Simulation summary

RhSCl (space group P63mc), carriers: electrons by HSE06 with spin-orbit coupling where it matters, over all directions => effective mass of electrons 1.29 m0